Computed values

Compound, Symmetry, Functional, Remark, ω_max(Γ) [1/cm]
RhIr2Mg3, "P4/mmm, tetragonal", MACE-MPA-0 (machine-learned potential), without LO-TO splitting, 290